Calculated properties

HSE06 on r2SCAN+rVV10 geometries run on t-ZrO2 (110) slab in vacuum (P42/nmc, 6 cation layers), each surface loses 1 O per 26 Å² cell and gains 2 Cl per O lost, hkl referred to a 3.6 × 3.6 × 5.2 Å cell (remark: not checked against measurements; it may have no barrier to the lower form; only metastable) finished: γ_surf (mean of both faces, relative to the crystal and free HCl and H2O at 0 K) = 1.03 J/m^2, E − E_ref (ref.: bulk monoclinic P21/c with isolated HCl and H2O at 0 K) = 379.8 meV per cation, reaction energy relative to the bare film per O replaced by 2 Cl, consuming HCl and releasing H2O (negative if favorable) = -1.239 eV, magnitude of the vacuum-level offset between the two faces = 0.02 eV, IE shift vs. bare film (from bulk Ev, avg. of both faces) = 0.91 eV
LDA on r2SCAN+rVV10 geometries run on substrate-free HfO2 film 5 cation layers thick, cut parallel to the (111) plane of the monoclinic P21/c crystal, after adsorption of 1 HCl per 49 Å² on each of the two surfaces (remark: not checked against measurements) finished: γ_surf (mean of both faces, relative to the crystal and free HCl at 0 K) = 0.91 J/m^2, relative energy ΔE taking the bulk m-phase (P21/c) and isolated HCl at 0 K as zero = 276.7 meV per cation, ΔE per adsorbed HCl with respect to the clean film (negative when adsorption is favored) = -2.219 eV
LDA on r2SCAN+rVV10 geometries run on freestanding Hf0.5Zr0.5O2 membrane with (101) faces and 8 cation layers, derived from the polar oIII polymorph (Pca2_1), polar axis c, Hf and Zr in alternate planes, with 1 × (O replaced by N on the positive face and H⁺ added on the negative face) per 37 Å² cell (remark: not checked against measurements) finished: γ_surf (mean of both faces, relative to the crystal and free NH3 and H2O at 0 K) = 2.18 J/m^2, E − E_ref (ref.: bulk monoclinic P21/c with isolated NH3 and H2O at 0 K) = 668.4 meV per cation, E(parent bulk) − E(monoclinic P21/c bulk) = 43.3 meV per cation, total-energy change from the pristine slab per charge pair introduced at the surfaces, with NH3 as reactant and H2O as product (negative = exothermic) = 0.558 eV